compound, space group, theory, remark, energy of mixing from InVO4 and AlVO4 in the Cmcm structure [meV/atom]
ordered Al₀.₅In₀.₅VO₄, C2/m, HSE06, doubtful: it includes the strain energy of another functional's geometry, -3.271